DFT results

Ga$_{4}$Zn$_{3}$Ba (P4/mmm), point defect Cd$_\text{Ga}$, 1 in 16 | DFT-PBEsol | density of states within about 0.4 eV of the Fermi energy: 0.402 states/eV per atom
MoNb$_{4}$S$_{10}$ (R3m), point defect V$_\text{S}^{0}$ (site 5 of 10), 45-atom cell | r2SCAN+D3(BJ)-ATM | density of states within about 0.4 eV of the Fermi energy: 0.524 states/eV per atom
CoPtNi2 (P4mm) | DFT-PBEsol | density of states within about 0.4 eV of the Fermi energy: 1.338 states/eV per atom | spin polarisation near the Fermi level: -54.04 % | maximum local spin moment: 1.802 μ_B
Sc$_{2}$C (discandium carbide) (P-3m1) | HSEsol | density of states within about 0.4 eV of the Fermi energy: 0.560 states/eV per atom
β-Pt$_{3}$Nb | SOGGA | density of states within about 0.4 eV of the Fermi energy: 0.523 states/eV per atom
SrPtGa (P63/mmc), Hg substituting for Ga, 1 in 8 | r2SCAN+SOC | density of states within about 0.4 eV of the Fermi energy: 0.525 states/eV per atom
Mo$_{6}$V (R-3m), point defect Vac$_\text{V}^{0}$, 28-atom cell | HSE12s | density of states within about 0.4 eV of the Fermi energy: 0.513 states/eV per atom
TaTi$_{2}$Ge$_{2}$ (P4/mbm) | LAK | density of states within about 0.4 eV of the Fermi energy: 0.434 states/eV per atom
BiCuAu$_{5}$ (P4/mmm), point defect Ag$_\text{Cu}$, 1 in 4 | rMS-RPBEl | density of states within about 0.4 eV of the Fermi energy: 0.358 states/eV per atom
SnNbS$_{2}$Se$_{2}$ (P-3m1), point defect V$_\text{Se}^{0}$, 24-atom cell | MS1 | density of states within about 0.4 eV of the Fermi energy: 0.230 states/eV per atom
Ti$_{2}$MgC (P6$_{3}$/mmc), point defect V$_\text{Mg}^{0}$, 32-atom cell | LAK | density of states within about 0.4 eV of the Fermi energy: 0.640 states/eV per atom
Sn$_{3}$Ge$_{7}$Si$_{2}$ (P3m1), point defect V$_\text{Ge}^{0}$ (site 2 of 7), 36-atom cell | DFT-PBEsol | density of states within about 0.4 eV of the Fermi energy: 0.236 states/eV per atom
Sr2Ni4SnSb3 (P-4m2), neutral Sb vacancy (4-fold site), 30-atom cell | DFT-HSE06 | density of states within about 0.4 eV of the Fermi energy: 0.461 states/eV per atom
full-Heusler AlFeCo$_{2}$, point defect Ir$_\text{Co}$, 1 in 16 | DFT-HSE06 | density of states within about 0.4 eV of the Fermi energy: 0.375 states/eV per atom | spin polarisation near the Fermi level: -29.24 % | total spin magnetic moment of the cell: 40.86 μ_B | maximum local spin moment: 3.224 μ_B
BiSn$_{5}$Y$_{8}$ (I-4) | v2-sregTM | density of states within about 0.4 eV of the Fermi energy: 0.673 states/eV per atom
SrRhAl4Si2 (P4/mmm) | r2SCAN+SOC | density of states within about 0.4 eV of the Fermi energy: 0.218 states/eV per atom
In$_{7}$Pd$_{3}$ (Im-3m), point defect Sn$_\text{In}$ (4-fold site), 1 in 28 | DFT-PBEsol | density of states within about 0.4 eV of the Fermi energy: 0.224 states/eV per atom
ScTe (scandium monotelluride) (P4/nmm), point defect V$_\text{Te}^{0}$, 32-atom cell | DFT-PBEsol | density of states within about 0.4 eV of the Fermi energy: 0.694 states/eV per atom
Al$_{2}$CuIr$_{2}$FeTi$_{2}$ (P-4m2), point defect V$_\text{Ti}^{0}$, 32-atom cell | vdW-DF3-opt1 | density of states within about 0.4 eV of the Fermi energy: 0.450 states/eV per atom
PtZr$_{4}$Si (P4/mcc) | vdW-DF3-opt2 | density of states within about 0.4 eV of the Fermi energy: 1.020 states/eV per atom
In$_{3}$AuZr$_{4}$ (P4/mmm), point defect Au$_\text{In}^{0}$ (site 1 of 2), 32-atom cell | DFT-r2SCAN | density of states within about 0.4 eV of the Fermi energy: 0.677 states/eV per atom
Au$_{3}$PdLa$_{2}$Ge$_{4}$ (P4mm) | r2SCAN+SOC | density of states within about 0.4 eV of the Fermi energy: 0.366 states/eV per atom
MnCoPtZn (F-43m), neutral Zn vacancy, 32-atom cell | r2SCAN+rVV10 | density of states within about 0.4 eV of the Fermi energy: 0.656 states/eV per atom | spin polarisation near the Fermi level: -39.89 % | total spin magnetic moment of the cell: 41.91 μ_B | maximum local spin moment: 3.865 μ_B
ZrVCN (R-3m), point defect Ti$_\text{V}$, 1 in 8 | DFT (LDA) | density of states within about 0.4 eV of the Fermi energy: 0.422 states/eV per atom
AuPtTi$_{6}$ (Pm-3), point defect Zn$_\text{Au}$, 1 in 4 | DFT-HSE06 | density of states within about 0.4 eV of the Fermi energy: 0.756 states/eV per atom
GaSiTe$_{4}$ (I-4) | vdW-DF2 | density of states within about 0.4 eV of the Fermi energy: 0.631 states/eV per atom
Zr3Pd3Zn2Al (Amm2), neutral Zr vacancy (site 2 of 2), 27-atom cell | DFT-PBEsol (remark: doubtful: it relaxed to a cell whose proportions differ from the given one's by over 8%) | density of states within about 0.4 eV of the Fermi energy: 0.715 states/eV per atom
InZnLa$_{2}$ (P4/mmm), point defect In$_\text{Zn}^{0}$, 32-atom cell | r2SCAN+D3(BJ) | density of states within about 0.4 eV of the Fermi energy: 0.792 states/eV per atom
Ca2Pd3AgSb4 (C222) | BEEF-vdW | density of states within about 0.4 eV of the Fermi energy: 0.403 states/eV per atom
Heusler AlCu$_{2}$Ti, point defect Re$_\text{Cu}$, 1 in 16 | DFT-HSE06 | density of states within about 0.4 eV of the Fermi energy: 0.313 states/eV per atom
Nb$_{3}$Si$_{2}$ (P4/mbm), point defect Re$_\text{Si}$, 1 in 12 | DFT-PBEsol | density of states within about 0.4 eV of the Fermi energy: 0.549 states/eV per atom
MnCr3Al4B4 (Cm) | DFT-PBEsol | density of states within about 0.4 eV of the Fermi energy: 0.571 states/eV per atom | energy of mixing ΔE$_{mix}$ (reference states: MnAlB and CrAlB, both in space group Cmmm): 1.682 meV/atom